Calculated properties

Q: What does r²SCAN+U give for BaYNiO4 (space group P21/m)?
A: The density is 6.26 g/cm3, the decomposition energy (negative if stable) is 51 meV per atom and the N(EF) is 0.04 per eV per atom.

Q: What does r2SCAN give for TmCrGe (space group P4/nmm)?
A: The density is 8.34 g/cm3, the decomposition energy (negative if stable) is -12 meV per atom and the N(EF) is 0.25 per eV per atom.

Q: What does r2SCAN give for VMo2Cr (space group P4/nmm)?
A: The density is 8.44 g/cm3, the decomposition energy (negative if stable) is 78 meV per atom, the cohesive energy is 4.88 eV/atom and the N(EF) is 0.48 per eV per atom.

Task: estimate the r²SCAN+rVV10 result for Cr2RuSb6 (space group P21/c).
Answer: density 7.75 g/cm3, decomposition energy (negative if stable) 18 meV per atom and cohesive energy 3.59 eV/atom